Q: What does mBEEF give for the Bi_Te defect in AgGaSTe (No. 24) (substituted fraction x = 1/8) (remark: doubtful: it includes the strain energy of another functional's geometry)?
A: The ΔE_sub is 1.52 eV.